Within PBEsol on HSE06 geometries, the (V<sub>O</sub> + V<sub>O</sub>) complex in ZnGaInO<sub>4</sub> (P2/m) (Ga and Zn ordered in rows, charge +1, spin 1/2, on the O site with 3 In and 1 Zn at a mean 2.12 Å and the O site with 3 In and 1 Zn at a mean 2.12 Å, about C2h symmetry, nucleus: Zn with 4 O at 1.93 to 2.17 Å, 3.75 Å from the atom with the most spin, mean of 2 alike) (remark: this charge is never the stable one; the isotropic part lacks core polarization) is found to have an a<sub>iso</sub>(⁶⁷Zn) of 20.9 MHz and a ⁶⁷Zn dipolar hyperfine coupling T (A∥ = a<sub>iso</sub> + 2T) of 1.56 MHz.